First-principles data

r²SCAN0 gives rhombohedral InAl2ScO6 (space group No. 146) a computed VBM–CBM gap of 6.17 eV.